KAuS3 (space group C2/c) by DFT-r2SCAN => formation energy per atom -0.6 eV/atom